monoclinic Mn2Ge2Se2TeS (Pm, monoclinic) / rVV10 (remark: not the ground state) / mean distance between the Mn site and its first-shell neighbors 3.017 angstrom